formula & symmetry & case & method & result \\
\hline
SrCuNiAs2 & F222 & - & DFT-PBE & average volume per atom 19 A^3/atom \\
Cu$_{2}$InScO$_{4}$(11$\bar{2}$0) surface & P$\bar{3}$m1, trigonal & 6.6 Å film & DFT-PBE & average nearest-neighbour interatomic distance 1.897 Å; separation of the film's two opposite outermost atomic planes 5.144 Å; shortest interatomic contact 1.833 Å \\